crystal & space group & functional & remark & formation energy [eV per atom] & observed \\
\hline
Sr2LuFeO6 & Fm-3m & r2SCAN & not the ground state & -2.76 & - \\
cobalt nickel platinum germanide (CoNi3PtGe) & P3m1, #156 & r2SCAN & doubtful: it includes the strain energy of another functional's geometry & -0.05 & - \\
InSeBr & P21/m, #11 & LDA & doubtful: it includes the strain energy of another functional's geometry & -0.77 & - \\
In4N2PAs & P3m1, #156 & HSE06 & doubtful: it includes the strain energy of another functional's geometry & 0.08 & - \\
CH4As2Te & P21/c, #14 & r2SCAN+D3(BJ) & - & 0.51 & - \\
cesium sodium arsenide (CsNa2As) & R-3m, #166 & r2SCAN & - & -0.49 & - \\
Ir2PtGa3 & P4/mmm & HSE06 & doubtful: it includes the strain energy of another functional's geometry & -0.58 & - \\
silver lithium titanium sulfide (Ag2Li2TiS4) & Cm, #8 & PET-OMat-S (machine-learned potential) & - & -0.92 & - \\
strontium lithium copper phosphide (Sr2LiCuP2) & Pmm2, #25 & HSE06 & - & -0.95 & - \\
Ag2I4BrCl & Pm, #6 & r2SCAN & - & -0.40 & - \\
BeHg2Te2Se & Cm, #8 & PET-MAD-S 1.6 (machine-learned potential) & - & -0.25 & - \\
titanium molybdenum germanide (TiMo3Ge8) & Pm, #6 & PET-MAD-S 1.6 (machine-learned potential) & - & -0.18 & - \\
francium potassium mercury antimonide (FrK2Hg3Sb2) & R-3m, #166 & PBEsol & - & -0.17 & - \\
CaZrSeO6 & P312 & r2SCAN & - & -2.29 & - \\
calcium cobalt oxide (Ca3CoO6) & Fm-3m, #225 & r2SCAN & - & -2.07 & - \\
sodium uranium oxide (NaUO3) & Pm-3m, #221 & r2SCAN & - & -3.15 & NaUO3 (Pnma): formation enthalpy -1497.6 kJ/mol (298.15 K, solution calorimetry) \\
GePb5C2 & Pm & WC & doubtful: it includes the strain energy of another functional's geometry & 0.60 & - \\
gold silver copper antimonide (Au3Ag4Cu2Sb3) & P3m1, #156 & HSE06 & - & 0.14 & - \\
mercury tungsten oxide (HgWO4) & I41/a, #88 & BEEF-vdW & - & -1.51 & HgWO4 (C2/c): formation enthalpy -937 kJ/mol, or -1.62 eV/atom (298 K) \\
BaB2PbO6 & R-3, #148 & HSE06 & - & -2.24 & - \\
La4N2O3 & C2/m, #12 & PBEsol & - & -2.49 & - \\
lanthanum gold silicide (La2Au6Si) & P-3m1, #164 & optB88-vdW & - & -0.58 & - \\
In6S4Se2Te3 & Cm, #8 & r2SCAN+D3(BJ) & doubtful: it includes the strain energy of another functional's geometry & -0.59 & - \\
Hf2TaS5Te & Cm, #8 & rev-vdW-DF2 & - & -1.37 & - \\
HfTi3Si2Ge2 & Pm, #6 & LAK & doubtful: it includes the strain energy of another functional's geometry & -0.63 & - \\
intermetallic Mg3WNi12 & P4/mmm, #123 & SevenNet-l3i5 (machine-learned potential) & - & -0.11 & - \\
Cu5RuAl6 & Cmmm & PBEsol & - & -0.32 & - \\
Bi2AsTe & R-3m, #166 & TM & - & -0.07 & - \\
Ba3AlO4F & I4/mcm & PBEsol & - & -3.05 & - \\
lithium strontium copper oxide (LiSr2CuO4) & P4/mmm, #123 & N12 & - & -1.84 & - \\
Ba4Zn6AlTlSn8 & I-42m, #121 & HSE06 & - & -0.43 & - \\
ruthenium aluminum boride (RuAl2B2) & P4/mbm, #127 & PBEsol & - & -0.33 & - \\